Calculated properties

| Crystal | Space group | System | Functional | Remark | Result |
|---|---|---|---|---|---|
| Ag₃Br₂Cl₂ | #2 | I dopant on a Br site (I_Br), on 1 of 10 sublattice sites | HSE12s | - | density of states within about 0.4 eV of the Fermi level 0.268 states/eV per atom |
| Ca5Ge3 | I4/mcm | - | r²SCAN | doubtful: the average over energy may be far from the value at the Fermi level itself, and can even change the other way | density of states within about 0.4 eV of the Fermi level 0.472 states/eV per atom |
| TiTaC₂ | #164 | - | LDA | - | density of states within about 0.4 eV of the Fermi level 0.276 states/eV per atom |
| TiTaNb₂Co₈ | #115 | - | MS0 | - | density of states within about 0.4 eV of the Fermi level 0.860 states/eV per atom; spin polarisation near the Fermi level 35.87 % |
| HfSiTe | #129 | - | LAK | - | density of states within about 0.4 eV of the Fermi level 0.173 states/eV per atom |
| SrInBi₂ | #123 | neutral antisite Sr on the In sublattice (Sr_In), 32-atom simulation cell | GGA-PBEsol | - | density of states within about 0.4 eV of the Fermi level 0.452 states/eV per atom |
| BaZnSn | #194 | - | r2SCAN+SOC | - | density of states within about 0.4 eV of the Fermi level 0.279 states/eV per atom |
| SrLaAuGe | #216 | neutral vacancy on the La sublattice (V_La), 32-atom simulation cell | r²SCAN | - | density of states within about 0.4 eV of the Fermi level 0.431 states/eV per atom |
| Sr₁₄CaMg | #123 | neutral antisite Mg on the Sr sublattice (Mg_Sr) (site 3 of 5), 32-atom simulation cell | HSE | - | density of states within about 0.4 eV of the Fermi level 1.036 states/eV per atom |
| NbWRu₂O₈ | #47 | neutral vacancy on the Ru sublattice (V_Ru) (site 1 of 2), 36-atom simulation cell | GGA-PBEsol | - | density of states within about 0.4 eV of the Fermi level 0.549 states/eV per atom |
| Mo₇Ni | #229 | - | GGA-PBEsol | - | density of states within about 0.4 eV of the Fermi level 0.901 states/eV per atom |
| V₂WMoSi₈ | #10 | Bi dopant on a Si site (Bi_Si) (next to 1 Mo, 5 Si, 2 V and 2 W), on 1 of 16 sublattice sites | AM05 | - | density of states within about 0.4 eV of the Fermi level 0.307 states/eV per atom |
| Y₂PdAg | #123 | - | HSE | - | density of states within about 0.4 eV of the Fermi level 0.576 states/eV per atom |
| Pt₂NiAl₃ | #160 | In dopant on an Al site (In_Al) (site 1 of 3), on 1 of 12 sublattice sites | LAK | - | density of states within about 0.4 eV of the Fermi level 0.484 states/eV per atom |
| SrPd₂Au₄ | #139 | - | BLYP | - | density of states within about 0.4 eV of the Fermi level 0.340 states/eV per atom |
| NbRu₅NiAl₅ | #119 | neutral interstitial N (Nᵢ), 24-atom simulation cell | r2SCAN+SOC | - | density of states within about 0.4 eV of the Fermi level 0.230 states/eV per atom |
| Sr₄Mg₃Al | #123 | neutral antisite Sr on the Mg sublattice (Sr_Mg) (8-fold site), 32-atom simulation cell | MS-B86bl | - | density of states within about 0.4 eV of the Fermi level 0.782 states/eV per atom |
| Na | Im-3m | Bi substituting for Na, 1 in 32 | GGA-PBEsol | doubtful: the k-mesh, or the interpolation on it, may be too coarse | density of states within about 0.4 eV of the Fermi level 0.486 states/eV per atom |
| Ni₂Ge | #189 | neutral antisite Ge on the Ni sublattice (Ge_Ni) (13-fold site), 27-atom simulation cell | r²SCAN | - | density of states within about 0.4 eV of the Fermi level 0.301 states/eV per atom |
| RuB₂ | #59 | Li dopant on a Ru site (Li_Ru), on 1 of 8 sublattice sites | r2SCAN+D3(BJ) | - | density of states within about 0.4 eV of the Fermi level 0.223 states/eV per atom |
| Ga₂AlN₂As | #156 | S dopant on an As site (S_As) (next to 1 Al and 3 Ga), S doping level: 12.5% | HSE | - | density of states within about 0.4 eV of the Fermi level 0.076 states/eV per atom |
| La₅Ag₂Sb | #140 | Mg dopant on an Ag site (Mg_Ag), on 1 of 8 sublattice sites | r²SCAN | - | density of states within about 0.4 eV of the Fermi level 1.187 states/eV per atom |
| Ti3Pt | Pm-3n | Lu substituting for Pt, 1 in 8 | SCAN+rVV10 | - | density of states within about 0.4 eV of the Fermi level 1.136 states/eV per atom |
| PdAl₂ | #225 | Sn dopant on a Pd site (Sn_Pd), on 1 of 16 sublattice sites | GGA-PBEsol | doubtful | density of states within about 0.4 eV of the Fermi level 0.343 states/eV per atom |
| MoCr₂ | #227 | neutral antisite Mo on the Cr sublattice (Mo_Cr), 24-atom simulation cell | vdW-DF2 | - | density of states within about 0.4 eV of the Fermi level 1.299 states/eV per atom |
| HfRuNiZn | #47 | Ti dopant on a Hf site (Ti_Hf), Ti doping level: 25% | WC | - | density of states within about 0.4 eV of the Fermi level 0.290 states/eV per atom |
| MgGa₅O₈ | #216 | - | OFR2 | - | density of states within about 0.4 eV of the Fermi level 0.081 states/eV per atom |
| Sc₄GeN₃ | #194 | - | r²SCAN | - | density of states within about 0.4 eV of the Fermi level 0.170 states/eV per atom |
| Ta₄Mo₃Ir | #47 | neutral vacancy on the Ir sublattice (V_Ir), 32-atom simulation cell | r2SCAN+SOC | - | density of states within about 0.4 eV of the Fermi level 0.578 states/eV per atom |
| Sr₂LaCu₉ | #12 | - | HSE03 | - | density of states within about 0.4 eV of the Fermi level 0.440 states/eV per atom |
| In₄N₃P | #156 | neutral vacancy on the P sublattice (V_P), 32-atom simulation cell | v2-sregTM | - | density of states within about 0.4 eV of the Fermi level 0.110 states/eV per atom |
| BaNbP2O8 | C2/m | S substituting for O (site 2 of 3), 1 in 24 | GGA-PBEsol | doubtful: the average over energy may be far from the value at the Fermi level itself, and can even change the other way | density of states within about 0.4 eV of the Fermi level 0.515 states/eV per atom |